crystal & symmetry & system & theory & substitution energy [eV] \\
\hline
Sc6RuTe2 & P31m & I substituting for Te, 1 in 6 & r2SCAN meta-GGA & 1.35 \\